Compound; Space group; Case; Functional; Cell volume per atom [Å³ per atom]
MgLu2O4; I4/mmm; 6 GPa; MACE-MPA-0+D3(BJ) (machine-learned potential); 10.8
Hf2Zr2SnS10; P-3m1; +1.5% (0001) biaxial strain; PBE+D3(BJ); 22.3